Task: estimate the PW91 result for fcc aluminum.
Answer: density of states within about 0.2 eV of the Fermi level 0.390 states/eV per atom and mean Fermi velocity 15.03 10⁵ m/s

Task: estimate the WC result for Sn (Pm-3m) (remark: doubtful).
Answer: density of states within about 0.2 eV of the Fermi level 0.570 states/eV per atom

Task: estimate the GGA-PBE result for tetragonal erbium tantalate (I-4m2, no. 119) (remark: doubtful).
Answer: density of states within about 0.2 eV of the Fermi level 0.915 states/eV per atom

Experimentally, Fe (Im-3m) has a shear modulus of 82 GPa (polycrystal, electrolytic), a Young's modulus of 207 GPa (α, bcc, 298 K) and a C11 of 237 GPa (α, bcc, single crystal, 298 K).
Q: What does DFT-LDA give for bcc iron (Im-3m, no. 229)?
A: The density of states within about 0.2 eV of the Fermi level is 0.948 states/eV per atom, the mean Fermi velocity is 4.292 10⁵ m/s, the spin polarisation near the Fermi level is 39.54 %, the shear modulus (Hill average) is 116.5 GPa, the Young's modulus (Hill average) is 303.8 GPa and the elastic constant C11 is 360.9 GPa.

Task: estimate the GGA-PBE result for tetragonal AlLa2O6Ru (P4/mmm, no. 123).
Answer: density of states within about 0.2 eV of the Fermi level 0.354 states/eV per atom

Task: estimate the GGA-PBEsol result for orthorhombic AlCoCuPt (Pmmm, no. 47) (at 9 GPa).
Answer: density of states within about 0.2 eV of the Fermi level 0.841 states/eV per atom, spin polarisation near the Fermi level -64.91 % and largest spin moment on one atom 0.749 μB

Q: What does optB88-vdW give for monoclinic AgAu2Pt3 (C2, no. 5) (+0.8% biaxial strain in the (001) plane)?
A: The density of states within about 0.2 eV of the Fermi level is 0.686 states/eV per atom.

Q: What does r²SCAN give for trigonal ordered W0.5Mo0.5N (P3m1, no. 156) (-2.4% biaxial strain in the (0001) plane, other dimensions held)?
A: The density of states within about 0.2 eV of the Fermi level is 0.307 states/eV per atom, the energy relative to the unstrained cell is 35.37 meV/atom and the mean in-plane stress, positive in tension is -24.46 GPa.

Q: What does GGA-PBE give for monoclinic ordered Hf0.25Ti0.75Si0.75Ge0.25 (Pm, no. 6) (+3.6% biaxial strain in the (010) plane)?
A: The density of states within about 0.2 eV of the Fermi level is 0.374 states/eV per atom, the energy relative to the unstrained cell is 29.16 meV/atom and the mean in-plane stress, positive in tension is 7.760 GPa.

Q: What does GGA-PBEsol give for hexagonal Cl2P2TiW (P-6m2, no. 187)?
A: The density of states within about 0.2 eV of the Fermi level is 0.776 states/eV per atom.

Q: What does GFN1-xTB (tight binding) give for α-TiO (C2/m) (remark: doubtful: it relaxed to a cell whose proportions differ from the given one's by over 8%)?
A: The density of states within about 0.2 eV of the Fermi level is 1.282 states/eV per atom.

Q: What does r2SCAN+rVV10 give for orthorhombic ordered In0.75Ga0.25Te0.75Se0.25 (Immm, no. 71) (+2.4% uniaxial strain along [100])?
A: The density of states within about 0.2 eV of the Fermi level is 0.395 states/eV per atom.

Task: estimate the GGA-PBE result for cubic F3NbRb (Pm-3m, no. 221) (+2.4% uniaxial strain along [110], other dimensions held).
Answer: density of states within about 0.2 eV of the Fermi level 1.273 states/eV per atom, energy relative to the unstrained cell 1.854 meV/atom and uniaxial stress, positive in tension 1.782 GPa

Q: What does DFT-LDA give for orthorhombic As3CuHfTi (Pmm2, no. 25)?
A: The density of states within about 0.2 eV of the Fermi level is 0.455 states/eV per atom.

Q: What does revPBE give for hexagonal Au5Ba (P6/mmm, no. 191) (remark: doubtful)?
A: The density of states within about 0.2 eV of the Fermi level is 0.481 states/eV per atom.

Q: What does r²SCAN give for rhombohedral C4Ti2WZr (R-3m, no. 166) (-1.5% biaxial strain in the (0001) plane)?
A: The density of states within about 0.2 eV of the Fermi level is 0.230 states/eV per atom, the energy relative to the unstrained cell is 9.310 meV/atom and the mean in-plane stress, positive in tension is -9.117 GPa.

In experiments on unstrained FePd (CuAuI type, P4/mmm), the ordered moment is 2.85 μB (for Fe).
Q: What does PW91 give for cubic FePd (Pm-3m, no. 221) (on the lattice of CoFe)?
A: The density of states within about 0.2 eV of the Fermi level is 1.355 states/eV per atom, the mean Fermi velocity is 3.360 10⁵ m/s, the spin polarisation near the Fermi level is -55.20 % and the largest spin moment on one atom is 2.498 μB.

Q: What does GGA-PBE give for Ca2MnNbO6 (P4/mmm)?
A: The density of states within about 0.2 eV of the Fermi level is 0.161 states/eV per atom and the largest spin moment on one atom is 3.297 μB.

Task: estimate the GGA-PBEsol result for B2 CoFe (Pm-3m, no. 221) (remark: doubtful).
Answer: density of states within about 0.2 eV of the Fermi level 0.677 states/eV per atom

Task: estimate the GGA-PBE result for rhombohedral C2TaTi (R-3m, no. 166).
Answer: density of states within about 0.2 eV of the Fermi level 0.300 states/eV per atom and mean Fermi velocity 6.677 10⁵ m/s

Experimentally, unstrained NiO (Fm-3m) has an ordered moment of 1.93 μB (for Ni).
Task: estimate the GGA-PBEsol result for cubic nickel oxide (Fm-3m, no. 225) (+1.6% biaxial strain in the (110) plane) (remark: not the ground state).
Answer: density of states within about 0.2 eV of the Fermi level 0.729 states/eV per atom, mean Fermi velocity 2.904 10⁵ m/s, spin polarisation near the Fermi level -7.09 % and largest spin moment on one atom 1.357 μB

Q: What does DFT-LDA give for W6RhPt (P4/mmm) (+2% biaxial strain in the (001) plane)?
A: The density of states within about 0.2 eV of the Fermi level is 0.933 states/eV per atom.

Task: estimate the revPBE result for bcc tantalum.
Answer: density of states within about 0.2 eV of the Fermi level 1.350 states/eV per atom and mean Fermi velocity 5.830 10⁵ m/s

Q: What does GGA-PBE give for eta-AuSn4 (Ccce, no. 68) (on the lattice of PtSn4) (remark: doubtful)?
A: The density of states within about 0.2 eV of the Fermi level is 0.442 states/eV per atom.

Task: estimate the AM05 result for cubic AgCu2Sn (Fm-3m, no. 225) (on the lattice of Cu2NiSn).
Answer: density of states within about 0.2 eV of the Fermi level 0.194 states/eV per atom and mean Fermi velocity 13.27 10⁵ m/s

Task: estimate the GGA-PBE result for B2 AlPd (+1% biaxial strain in the (110) plane).
Answer: density of states within about 0.2 eV of the Fermi level 0.324 states/eV per atom, mean Fermi velocity 10.35 10⁵ m/s, energy relative to the unstrained cell 2.151 meV/atom and mean in-plane stress, positive in tension 2.403 GPa

Q: What does GGA-PBE give for hexagonal Fe6GaSn (P-6m2, no. 187) (spins alternating (0001) planes)?
A: The density of states within about 0.2 eV of the Fermi level is 1.123 states/eV per atom, the spin polarisation near the Fermi level is -0.88 % and the largest spin moment on one atom is 1.876 μB.

Q: What does GGA-PBEsol give for monoclinic Cu5Ni3 (P2/m, no. 10) (+1.5% biaxial strain in the (010) plane) (remark: doubtful)?
A: The density of states within about 0.2 eV of the Fermi level is 0.879 states/eV per atom.

As measured, Pd (Fm-3m) has a plasma energy of 6.5 eV (crystalline, Drude range up to 0.16 eV, damping 0.16 eV, optical).
Q: What does revPBE give for Pd (Fm-3m)?
A: The density of states within about 0.2 eV of the Fermi level is 2.226 states/eV per atom, the mean Fermi velocity is 2.783 10⁵ m/s, the Drude plasma energy (mean over directions) is 7.036 eV and the resistivity times mean free path, ρλ (mean over directions) is 4.339 10⁻¹⁶ Ω m².

Task: estimate the r²SCAN result for tetragonal AgCu2Ni (I-4m2, no. 119) (+1.2% uniaxial strain along [110]).
Answer: density of states within about 0.2 eV of the Fermi level 0.440 states/eV per atom, mean Fermi velocity 6.046 10⁵ m/s, energy relative to the unstrained cell 0.616 meV/atom and uniaxial stress, positive in tension 1.350 GPa

Task: estimate the DFT-LDA result for NbMoS2Se2 (P3m1).
Answer: density of states within about 0.2 eV of the Fermi level 0.475 states/eV per atom

Q: What does optB88-vdW give for NbMoN2 (R-3m)?
A: The density of states within about 0.2 eV of the Fermi level is 0.720 states/eV per atom and the mean Fermi velocity is 4.943 10⁵ m/s.